Simulation summary

r²SCAN gives ferrite (elemental iron) (at 600 K) a frequency ω at which the normalized cumulative κL reaches 50% of 179 cm-1 and a frequency ω at which the normalized cumulative κL reaches 90% of 247 cm-1.
r2SCAN+rVV10 gives BaSrMgAsP in Cmc21 (at 300 K) a frequency ω at which the normalized cumulative κL reaches 50% of 42 cm-1 and a frequency ω at which the normalized cumulative κL reaches 90% of 127 cm-1.
r2SCAN+rVV10 predicts that In₅P₃S₃ in Pmm2, no. 25 (at 600 K) has a frequency ω at which the normalized cumulative κL reaches 50% of 38 cm-1 and a frequency ω at which the normalized cumulative κL reaches 90% of 98 cm-1.
r2SCAN+rVV10 gives Zn2TeSe in I-42d (at 300 K) a frequency ω at which the normalized cumulative κL reaches 50% of 41 cm-1 and a frequency ω at which the normalized cumulative κL reaches 90% of 92 cm-1.
r2SCAN+rVV10 predicts that K₃S₆ScY₂ in C2/m, no. 12 (at 300 K) has a frequency ω at which the normalized cumulative κL reaches 50% of 65 cm-1 and a frequency ω at which the normalized cumulative κL reaches 90% of 145 cm-1.
r²SCAN predicts that AlLaSe₂ in Pm, no. 6 (at 300 K) has a frequency ω at which the normalized cumulative κL reaches 50% of 65 cm-1 and a frequency ω at which the normalized cumulative κL reaches 90% of 117 cm-1.
r²SCAN gives As₂GeO₇ in P1̄, no. 2 (at 300 K) a frequency ω at which the normalized cumulative κL reaches 50% of 62 cm-1 and a frequency ω at which the normalized cumulative κL reaches 90% of 185 cm-1.
r²SCAN gives Ba3Sc2O5Te in P4/mmm (at 300 K) a frequency ω at which the normalized cumulative κL reaches 50% of 59 cm-1 and a frequency ω at which the normalized cumulative κL reaches 90% of 304 cm-1.
r2SCAN+U gives MnInCrO4 in Imma (at 600 K) a frequency ω at which the normalized cumulative κL reaches 50% of 61 cm-1 and a frequency ω at which the normalized cumulative κL reaches 90% of 180 cm-1.
r2SCAN+U gives Ca₆MnO₈ in Fm3̄m, no. 225 (at 300 K) a frequency ω at which the normalized cumulative κL reaches 50% of 86 cm-1 and a frequency ω at which the normalized cumulative κL reaches 90% of 240 cm-1.
r2SCAN+rVV10 gives WMoTe4 in P-6m2 (at 300 K) a frequency ω at which the normalized cumulative κL reaches 50% of 50 cm-1 and a frequency ω at which the normalized cumulative κL reaches 90% of 88 cm-1.
r²SCAN gives Cu₄P₁₀Sn in R3m, no. 160 (at 600 K) a frequency ω at which the normalized cumulative κL reaches 50% of 116 cm-1 and a frequency ω at which the normalized cumulative κL reaches 90% of 176 cm-1.